DFT results

With r²SCAN, we obtain for Al on Hf's site next to Sn on Hf's site in monoclinic HfO2 (P21/c) (charge -3, atom: O with 1 Al at 1.84 Å, 1 Hf at 2.05 Å and 1 Sn at 2.21 Å, 1.8 Å from the defect) a Bader charge of O (ground state) of -1.43 e and a change in the Bader charge of O (from the perfect crystal) of -0.14 e. Calculations on an O atom (in a molecule with no bond to the surface; bonded to H and P; donating an H bond to O; one of 2 alike) of intact adsorbed BuPO3H2 on α-cristobalite SiO$_{2}$(101) with 4.9 Q³ silanols/nm² (coverage 0.61 per nm²) with r2SCAN on r2SCAN+rVV10 geometries yield a Bader charge of O (ground state) of -1.47 e, a Bader charge of O (with the core hole, counting its charge) of -0.85 e, an adsorbate's gain of Bader electrons with the core hole (which overstates the charge transfer) of 0.10 and a range of the initial-state O 1s shifts over the like atoms (highest less lowest) of 0.21 eV.